First-principles data

1. the aqueous cleavage of the Si-Br bond of SiH2(SiH3)-Br (a cluster model of silicon after a halogen's etch) by water (helped by HF), 3 further explicit waters, etchant at 1 mol/L, associative path: ωB97M-V/SMD//B3LYP-D4 (remark: this method missed its lab check; another of the molecules may react from a side branch more easily; rough, as its top isn't a saddle) gas-phase electronic contribution to the activation free energy at 25 °C -21.3 kJ mol⁻¹, contribution of implicit solvation to the free energy of activation at 25 °C 1.5 kJ mol⁻¹, ZPE contribution to ΔG‡ at 25 °C 3.7 kJ mol⁻¹, thermal enthalpy contribution to the Gibbs free energy of activation at 25 °C 2.5 kJ mol⁻¹, -TΔS term in the Gibbs free energy barrier at 25 °C 45.8 kJ mol⁻¹
2. the aqueous cleavage of the Zn-S bond of Zn(OH)(H2O)2-SH (a cluster model of ZnS) by acid hydrolysis with H3O⁺, 3 further explicit waters, etchant at 1 mol/L, hydrolysis: ωB97M-V/SMD//B3LYP-D4 (remark: this method missed its lab check; the metal has fewer neighbors than in many solids, so may react far more easily than its film; the metal may hold too few waters; ωB97M-V's barriers on metals are below measured ones) gas-phase electronic contribution to the activation free energy at 25 °C 43.3 kJ mol⁻¹, contribution of implicit solvation to the free energy of activation at 25 °C 11.8 kJ mol⁻¹, ZPE contribution to ΔG‡ at 25 °C -1.2 kJ mol⁻¹, thermal enthalpy contribution to the Gibbs free energy of activation at 25 °C -1.1 kJ mol⁻¹, -TΔS term in the Gibbs free energy barrier at 25 °C 2.8 kJ mol⁻¹
3. low-k OSG hydrolysis in water with NH3 assisting (cluster Si(OH)F2-CH3, Si-C bond broken), explicit solvation by 3 further H2O, 1 mol dm⁻³ etchant, by an associative mechanism: ωB97M-V/SMD//B3LYP-D4 (remark: this method missed its lab check) gas-phase electronic contribution to the activation free energy at 25 °C 81.4 kJ mol⁻¹, contribution of implicit solvation to the free energy of activation at 25 °C 5.8 kJ mol⁻¹, ZPE contribution to ΔG‡ at 25 °C 4.1 kJ mol⁻¹, thermal enthalpy contribution to the Gibbs free energy of activation at 25 °C -3.5 kJ mol⁻¹, -TΔS term in the Gibbs free energy barrier at 25 °C 60.1 kJ mol⁻¹
4. the aqueous oxidation of the Si-H bond of Si(OSiH3)3-H (a cluster model of silicon's native oxide) by H2SO5, 3 further explicit waters, etchant at 1 mol/L, its parts already together, multistep oxidation: ωB97M-V/SMD//B3LYP-D4 (remark: this method missed its lab check) gas-phase electronic contribution to the activation free energy at 25 °C 29.5 kJ mol⁻¹, contribution of implicit solvation to the free energy of activation at 25 °C 33.0 kJ mol⁻¹, ZPE contribution to ΔG‡ at 25 °C 3.5 kJ mol⁻¹, thermal enthalpy contribution to the Gibbs free energy of activation at 25 °C -3.8 kJ mol⁻¹, -TΔS term in the Gibbs free energy barrier at 25 °C 64.6 kJ mol⁻¹